At the r2SCAN meta-GGA level, NiAs-type MoN (P63/mmc) (+2.25% biaxial strain in the (0001) plane) shows a near-Fermi-level density of states (DOS, window half-width ≈ 0.2 eV) of 0.446 states/eV per atom and an average band velocity magnitude at EF of 7.041 10⁵ m/s. According to optB88-vdW, CuGeMg2O4 (Cm) has a near-Fermi-level density of states (DOS, window half-width ≈ 0.2 eV) of 0.306 states/eV per atom. At the PBE+D2 level, AlN2P (P-6m2) shows a near-Fermi-level density of states (DOS, window half-width ≈ 0.2 eV) of 0.384 states/eV per atom. At the DFT-LDA level, GaIn2S3Se (P3m1) (external pressure of 3 GPa) shows a near-Fermi-level density of states (DOS, window half-width ≈ 0.2 eV) of 0.438 states/eV per atom. According to DFT (PBEsol), HgY (Pm-3m) has a near-Fermi-level density of states (DOS, window half-width ≈ 0.2 eV) of 1.028 states/eV per atom and an average band velocity magnitude at EF of 3.691 10⁵ m/s. According to DFT (PBE), a sheet of S4SnTa (biaxial strain ε∥ = +2.4%) has a near-Fermi-level density of states (DOS, window half-width ≈ 0.2 eV) of 0.406 states/eV per atom and an average in-plane stress (tensile positive) of 1.616 N/m. According to WC, Co2O6SrZr (P4/mmm) (external pressure of 12 GPa) (remark: doubtful) has a near-Fermi-level density of states (DOS, window half-width ≈ 0.2 eV) of 0.332 states/eV per atom. At the DFT (PBEsol) level, epsilon-Cu3Sn (Pmmn) (-3% [001] uniaxial strain, lateral dimensions fixed) shows a near-Fermi-level density of states (DOS, window half-width ≈ 0.2 eV) of 0.257 states/eV per atom, an E_strained − E_unstrained of 7.287 meV atom⁻¹ and a σ_uniaxial (tensile > 0) of -5.330 GPa. At the r2SCAN meta-GGA level, C15 MgZn2 (biaxial ε∥ = -3%, (001) plane) shows a near-Fermi-level density of states (DOS, window half-width ≈ 0.2 eV) of 0.224 states/eV per atom and a mean in-plane stress σ∥ (positive = tensile) of -4.780 GPa. According to r2SCAN meta-GGA, AlCoCuPt (P4mm) (cell parameters taken from TiCoCuAl) has a near-Fermi-level density of states (DOS, window half-width ≈ 0.2 eV) of 0.644 states/eV per atom, an average band velocity magnitude at EF of 3.409 10⁵ m/s, a spin polarisation of the electronic states near the Fermi level of -44.77 % and a maximum site-projected spin moment of 1.404 Bohr magnetons. At the DFT (PBEsol) level, Ir2Pd (I4/mmm) shows a near-Fermi-level density of states (DOS, window half-width ≈ 0.2 eV) of 1.256 states/eV per atom and an average band velocity magnitude at EF of 4.145 10⁵ m/s. At the SCAN level, SSeV2 (P-6m2) (remark: not the ground state) shows a near-Fermi-level density of states (DOS, window half-width ≈ 0.2 eV) of 0.465 states/eV per atom, an average band velocity magnitude at EF of 3.176 10⁵ m/s, a spin polarisation of the electronic states near the Fermi level of 13.15 % and a maximum site-projected spin moment of 2.196 Bohr magnetons. At the WC level, SrPd2As2 (I4/mmm) (at 8 GPa) shows a near-Fermi-level density of states (DOS, window half-width ≈ 0.2 eV) of 0.344 states/eV per atom. According to WC, HfN4Zr3 (R-3m) has a near-Fermi-level density of states (DOS, window half-width ≈ 0.2 eV) of 0.298 states/eV per atom. At the DFT (PBE) level, CoNiSn2 (Pmm2) shows a near-Fermi-level density of states (DOS, window half-width ≈ 0.2 eV) of 0.571 states/eV per atom, an average band velocity magnitude at EF of 3.026 10⁵ m/s, a spin polarisation of the electronic states near the Fermi level of -52.01 % and a maximum site-projected spin moment of 0.525 Bohr magnetons. According to DFT (PBE), SrNbO3 (P4/mbm) has a near-Fermi-level density of states (DOS, window half-width ≈ 0.2 eV) of 0.254 states/eV per atom. At the DFT (PBEsol) level, As2GaInN4 (P3m1) shows a near-Fermi-level density of states (DOS, window half-width ≈ 0.2 eV) of 0.130 states/eV per atom. According to DFT (PBEsol), MnNiP (P-62m) (+2.4% equibiaxial strain in (10-10), other strain components zero) has a near-Fermi-level density of states (DOS, window half-width ≈ 0.2 eV) of 0.638 states/eV per atom, a spin polarisation of the electronic states near the Fermi level of -54.26 %, a maximum site-projected spin moment of 2.424 Bohr magnetons and a mean in-plane stress σ∥ (positive = tensile) of 9.485 GPa. At the DFT (PBEsol) level, GeHf (Fm-3m) shows a near-Fermi-level density of states (DOS, window half-width ≈ 0.2 eV) of 0.263 states/eV per atom and an average band velocity magnitude at EF of 4.892 10⁵ m/s. According to LDA (VWN), Cu3In2Sn2 (C2/m) has a near-Fermi-level density of states (DOS, window half-width ≈ 0.2 eV) of 0.407 states/eV per atom. According to DFT (PBEsol), NbO6Sr2Zr (P4/mmm) has a near-Fermi-level density of states (DOS, window half-width ≈ 0.2 eV) of 0.250 states/eV per atom. According to PW91, Al3CoCu2 (Fmm2) (external pressure of 10 GPa) has a near-Fermi-level density of states (DOS, window half-width ≈ 0.2 eV) of 0.447 states/eV per atom. According to vdW-DF2, O3TiY (Pm-3m) has a near-Fermi-level density of states (DOS, window half-width ≈ 0.2 eV) of 0.409 states/eV per atom. According to DFT (PBEsol), HfZr (P-6m2) has a near-Fermi-level density of states (DOS, window half-width ≈ 0.2 eV) of 0.865 states/eV per atom and an average band velocity magnitude at EF of 3.229 10⁵ m/s.